Calculated properties

compound & case & method & remark & result \\
\hline
low quartz (SiO$_2$) & Si-site C complexed with Si-site Sn (C$_{Si}$–Sn$_{Si}$), q = 0 & r2SCAN meta-GGA & - & Bader charge of Si (one atom 4.6 Å from the defect's centre) 3.22 e \\
Si(100)-(2×1), with one OH and one H on each dimer, and every OH on the same side of the row & surface Si atom (bonded to O and 2 Si, and to O of the adsorbate; 1.4 Å below the adsorbate-free surface's top heavy atom) beside reacted HCOOH (inserted into a surface Si-Si bond), coverage 0.85 per nm² & r2SCAN on r2SCAN+rVV10 geometries & other products may be lower & Bader charge of Si (ground state) 1.62 e; Bader charge of Si (with the core hole, counting its charge) 0.86 e \\
beta-Si$_3$N$_4$ & nitrogen–silicon divacancy (V$_{N}$–V$_{Si}$), net charge -1, on 3-fold N (N–Si distance 1.73 Å) and 3-fold N (N–Si distances 1.73 to 1.74 Å) sites & r2SCAN meta-GGA & the vacancy's electrons may be shared out unevenly & Bader charge of Si (one atom 3.4 Å from the defect's centre, the higher in value of 2 sorts there) 3.08 e; Bader charge of N (one atom 3.4 Å from the defect's centre) -2.31 e; Bader charge of N (one atom 3.6 Å from the defect's centre) -2.31 e; Bader charge of Si (one atom 3.7 Å from the defect's centre) 3.07 e; Bader charge of N (one atom 3.9 Å from the defect's centre) -2.30 e; Bader charge of N (mean over 2 atoms 4.0 Å from the defect's centre) -2.30 e \\